{"formula": "corundum (Al2O3)", "case": "C–Zr complex (C_Al–Zr_Al), q = +1, S = 1/2, approximately C3 symmetry", "xc": "DD-PBE0 on HSE06 geometries", "remark": "this charge is never the stable one", "net unpaired spin on all aluminum atoms combined [electrons]": 0.04, "net unpaired spin on all carbon atoms combined [electrons]": 0.69, "net unpaired spin on all oxygen atoms combined [electrons]": 0.27, "net unpaired spin on all zirconium atoms combined [electrons]": 0.01}
{"formula": "Ga at the Σ7 (321)[-111] STGB of bcc Mo", "case": "areal solute density 1/0.93 nm⁻²", "xc": "GGA-PBEsol", "remark": "the same calculation in r2SCAN missed its lab check", "solute segregation energy to the lowest-energy site from a substitutional site in bulk Mo (negative if bound) [eV]": -0.62}
{"formula": "I_Ru defect 0.3 Å below the Ru(10-11) surface", "case": "I displaced from the lattice site after relaxation", "xc": "rev-vdW-DF2", "remark": "this method missed its lab check on pure metals", "I-for-Ru substitutional energy with μ(I) = E(HI, gas) − ½E(H2, gas) and μ(Ru) = E(solid Ru) per atom [eV]": -1.36, "impurity segregation energy, E(this site) − E(same site type 4.4 Å deep) [eV]": -4.85}
{"formula": "Pt(CH2CHCH2)2* → Pt(CH2CHCH2)(CH2CHCH)* + H* elementary reaction on Si-terminated PtSi ((011) facet, axes b < a < c) with an Pt precoverage of 17.7 per nm²", "case": "surface cell area 1.58 nm²", "xc": "RPBE//rev-vdW-DF2", "remark": "DFT didn't follow the whole path", "energy of the activated complex relative to the reactant in the gas phase [eV]": -0.07}